First-principles data

PBEsol predicts that BiTaS4 [Pnna] has a volume of 22.8 Å³ per atom.
vdW-DF-cx gives Fe1 Hf2 Si2 [Immm] a theoretical band gap of 0.00 eV.
PBEsol+SOC gives Ce2AgAuSi2 [P3m1] a largest spin moment on one atom of 0.672 μB and a largest orbital moment on one atom, in size of 0.569 μB.
PBEsol predicts that Cu2Ni [P-3m1] has a volume of 10.9 Å³ per atom.